Q: What does r2SCAN give for Hf4Sb2AsP (P-3m1)?
A: The D(E) averaged from about 0.2 eV below to about 0.2 eV above E$_{F}$ is 0.211 states/eV per atom.